Simulation summary

Ba2 O6 Sn1 Zr1 [Fm-3m, No. 225]; PBEsol (remark: doubtful: the cell and its end members may not have kept one structure); mixing energy relative to BaSnO3 and BaZrO3 in the Pm-3m structure: -28.93 meV/atom